Computed values

crystal, case, functional, remark, quadrupole coupling C_Q of ⁷¹Ga [MHz]
amorphous InGaZnO4, "Ga atom (bonded to 5 O at 1.86 to 2.27 Å), defect-free, quenched sample 8", r2SCAN with semicore states, such values missed their lab check; a learned potential made the glass, -21.2